compound; functional; remark; distance to the nearest W atom (at its lowest site) [Å]; height above the clean surface's outermost atom (at its lowest site) [Å]; Bader charge (at its lowest site) [e]; magnitude of its Hirshfeld spin moment (at its lowest site) [μB]
Cu monomer on W(110) with a quarter of the first-layer atoms replaced by Ti; r2SCAN+rVV10; the added element's arrangement is assumed; 2.54; 1.79; -0.31; 0.00